Simulation summary

RPBE predicts that monoclinic barium calcium titanium oxide (BaCaTi2O6) [Pm, no. 6] has a theoretical Eg^dir of 2.267 eV.

LDA gives rhombohedral BiSbSTe2 [R3m, no. 160] (under biaxial strain of +1.2% in the (0001) plane) a harmonic mean of the directional hole effective masses of 0.171 m_e.

PW91 gives orthorhombic Ti3Cu2Al intermetallic [Pmmn, no. 59] a formation energy from the elements of -0.21 eV per atom.

PBE gives orthorhombic strontium silver zirconium sulfide (SrAg2ZrS4) [Cmm2, no. 35] an isotropic shear modulus μ (Hill approximation) of 19.95 GPa and a Hill-averaged Young's modulus of 51.66 GPa.

PET-OMat-S (machine-learned potential) predicts that monoclinic cobalt nickel silicide (Co3NiSi8) [C2/m, no. 12] (+2.4% biaxial (100) strain at constant perpendicular cell length) has a strain energy Es of 13.81 meV per atom and an average in-plane stress (σxx + σyy)/2 (tensile > 0) of 7.067 GPa.

PET-MAD-S 1.6 (machine-learned potential) gives monoclinic indium gallium nitride (In2GaN3) [Cm, no. 8] (-1.5% biaxial (010) strain at constant perpendicular cell length) a strain energy Es of 7.147 meV per atom and an average in-plane stress (σxx + σyy)/2 (tensile > 0) of -5.651 GPa.

PBE predicts that KNaNiF4 [Fmm2] (-1.5% biaxial strain in the (001) plane, other dimensions held) has a magnetic moment of 0.00 μB per atom.

PBE gives AlAg [R-3m] (on the lattice of AlCu) (remark: without LO-TO splitting) an ω_max(Γ) of 379 cm⁻¹.

LDA predicts that Fe4AsPCl2 [P4mm] (+3% biaxial strain in the (001) plane) has a magnetic moment of 1.10 μB per atom.

GFN1-xTB (tight binding) gives rhombohedral In4P2AsSb [R3m, no. 160] (remark: without LO-TO splitting) an ω_max(Γ) of 330 cm⁻¹.

LDA predicts that rhombohedral Sr2Hg4TlIn intermetallic [R-3m, no. 166] (under uniaxial strain of -3.6% in the [0001] direction, other dimensions fixed) has a theoretical VBM–CBM gap of 0.00 eV.

r2SCAN predicts that monoclinic W3Ge2Si4 [Cm, no. 8] (under biaxial strain of +1.5% in the (100) plane) has a strain energy Es of 10.09 meV per atom and an average in-plane stress (σxx + σyy)/2 (tensile > 0) of 7.629 GPa.

GFN1-xTB (tight binding) gives orthorhombic Ti8CN7 [Cmmm, no. 65] (under biaxial strain of +3% in the (001) plane) a strain energy Es of 19.21 meV per atom and an average in-plane stress (σxx + σyy)/2 (tensile > 0) of 10.12 GPa.

PBEsol gives Cd4SeTe3 [P3m1] (+1% biaxial strain in the (0001) plane) a V/N of 33.1 A^3/atom.

LDA predicts that rhombohedral ZrSi4Ge5 [R3m, no. 160] has a V/N of 22.5 A^3/atom.

HSEsol gives a two-dimensional structure of titanium tin sulfide (Ti3SnS8) a theoretical Eg^dir of 0.459 eV.